amorphous SiO2 with 4.1 OH per nm², reaction [C4H10O3P]* + Mo(CO)6 → [C4H10O3P]Mo(CO)5* + CO at a full inhibitor layer of butylphosphonic acid (bound by BuPO3H2 + OH* → PC4H10O3* + H2O; 3.4 per nm²), less one molecule per cell,, 1.45 nm² cell by r2SCAN+rVV10 (remark: not checked against measurements; one patch of a glass that a learned potential made; the separated products may be too high; the slab has a lower form) → net reaction energy with reactants and products at infinite separation 0.08 eV